First-principles data

CaC12 (P6/mmm), sheet, 2 layers / rev-vdW-DF2 / electronic DOS in a window of about ±0.2 eV centered on the Fermi energy: 0.193 states/eV per atom
TiNbRu3Al (Amm2), (010) surface, 8.6 Å film / DFT (r2SCAN) / electronic DOS in a window of about ±0.2 eV centered on the Fermi energy: 0.645 states/eV per atom
TaW3, (010) film, about 9 Å thick ({110} on the underlying cubic axes), with Mo for the outermost Ta / DFT (r2SCAN) (remark: doubtful) / electronic DOS in a window of about ±0.2 eV centered on the Fermi energy: 0.662 states/eV per atom
In3La3Pt2 (10-10) (P-62m), 6.7 Å film / AM05 (remark: doubtful) / electronic DOS in a window of about ±0.2 eV centered on the Fermi energy: 0.754 states/eV per atom
WNi2Cu (P4/mmm), (110) surface, 7.5 Å film / r2SCAN+rVV10 / electronic DOS in a window of about ±0.2 eV centered on the Fermi energy: 0.656 states/eV per atom
RuNiSi (Pnma), (100) surface, 8.2 Å film / DFT (LDA) / electronic DOS in a window of about ±0.2 eV centered on the Fermi energy: 1.092 states/eV per atom
PdTa4 (Fmmm) / r2SCAN+rVV10 / electronic DOS in a window of about ±0.2 eV centered on the Fermi energy: 0.954 states/eV per atom
Mg2PdY (001) (Cmcm), 16.5 Å film / hybrid DFT (HSE06) / electronic DOS in a window of about ±0.2 eV centered on the Fermi energy: 0.399 states/eV per atom